Computed values

1. ScGa₃Al₄N₈ (R3̄m, rhombohedral): DFT-PBEsol (remark: doubtful: it includes the strain energy of another functional's geometry) energy of formation -1.0 eV per atom
2. Ba₃CaZr₄O₁₂ (P4̄2m, tetragonal): DFT-r2SCAN energy of formation -3.6 eV per atom
3. Ba₂SrHf₃O₉ (Cmmm, orthorhombic): DFT-r2SCAN energy of formation -3.7 eV per atom
4. HfZrSe2Te2 (C2/m): PBE+D3(BJ) energy of formation -1.1 eV per atom
5. SnPtTe4 (Imma): DFT-r2SCAN (remark: doubtful: it includes the strain energy of another functional's geometry) energy of formation -0.3 eV per atom
6. Ti₂N₂ClBr (Pmm2, orthorhombic): PBE+D3(BJ) energy of formation -1.6 eV per atom
7. Y₃Sc₄N₇ (R3m, rhombohedral): PET-OMat-S (machine-learned potential) energy of formation -1.8 eV per atom
8. In₂AlN₂P (Cm, monoclinic): MS2 (remark: doubtful: it includes the strain energy of another functional's geometry) energy of formation -0.3 eV per atom
9. Sb₂InGaSe₄Te₂ (Cm, monoclinic): PET-OMAD-S (machine-learned potential) (remark: doubtful: it includes the strain energy of another functional's geometry) energy of formation -0.3 eV per atom
10. Fe₂NiC (Cc, monoclinic): DFT-r2SCAN (remark: doubtful: it includes the strain energy of another functional's geometry) energy of formation 0.2 eV per atom
11. ZnInAlO₄ (Imma, orthorhombic): MACE-MPA-0+D3(BJ) (machine-learned potential) energy of formation -2.2 eV per atom
12. corundum-type In₂S₃: WC energy of formation -0.6 eV per atom [lab value: In2S3 (SOL-A): formation enthalpy = -85 kcal/mol (298 K)]
13. AlPN₂ (C2/m, monoclinic): rev-vdW-DF2 energy of formation -0.6 eV per atom
14. Al₄TeSeSO, 2D sheet: MACE-MPA-0+D3(BJ) (machine-learned potential) energy of formation -0.9 eV per atom
15. Sn₃S₅Se (R3, rhombohedral), 2D sheet, 1 monolayer: DFT-PBE (remark: doubtful: it includes the strain energy of another functional's geometry) energy of formation -0.4 eV per atom
16. LiAgCl₂ (Pmmn, orthorhombic): PET-MAD-S 1.6 (machine-learned potential) energy of formation -1.4 eV per atom
17. W₃Mo₃B₂P₂ (Amm2, orthorhombic): PET-OMAD-S (machine-learned potential) energy of formation -0.3 eV per atom
18. ordered InTe₀.₅Se₀.₅ (R3m, rhombohedral): PBE+D4 energy of formation -0.4 eV per atom
19. TiNbRu₂ (Fm3̄m, cubic): PET-OMat-S (machine-learned potential) energy of formation -0.4 eV per atom
20. Ta₃V₃AsP₅ (Cm, monoclinic): MACE-MPA-0 (machine-learned potential) energy of formation -0.8 eV per atom
21. ordered Cd₀.₇₅Zn₀.₂₅S (P4̄3m, cubic): DFT (LDA) energy of formation -0.8 eV per atom
22. Ta₄Nb₂N₃ (C2/m, monoclinic): DFT-PBE energy of formation -0.9 eV per atom
23. In2BiTe3 (P-3m1): MACE-MPA-0 (machine-learned potential) energy of formation -0.3 eV per atom
24. VHf2NbO8 (I-4): DFT-PBEsol energy of formation -3.0 eV per atom
25. Al₃In₃Se₄S₂, 2D sheet: DFT-r2SCAN energy of formation -0.8 eV per atom
26. Ta₂Nb₄C₃N₃ (P3m1, trigonal): MACE-MPA-0 (machine-learned potential) energy of formation -0.8 eV per atom
27. In₆Se₅S (Cm, monoclinic): DFT-r2SCAN (remark: doubtful: it includes the strain energy of another functional's geometry) energy of formation -0.7 eV per atom
28. HfTaC2 (P4/mmm): DFT-PBE (remark: doubtful: it includes the strain energy of another functional's geometry) energy of formation -0.8 eV per atom
29. α-SnO (P4/nmm, tetragonal): DFT (LDA) energy of formation -1.4 eV per atom [lab value: formation enthalpy = -285 kJ/mol (298 K)]
30. In₃Ga₃S₃TeSe₂, 2D sheet: DFT-PBE (remark: doubtful: it includes the strain energy of another functional's geometry) energy of formation -0.5 eV per atom
31. Y4P2SeS2 (P-42m): DFT-PBEsol (remark: doubtful: it includes the strain energy of another functional's geometry) energy of formation -1.3 eV per atom
32. ZrSnS₄ (C2/m, monoclinic): PBE+D2 (remark: doubtful: it includes the strain energy of another functional's geometry) energy of formation -0.9 eV per atom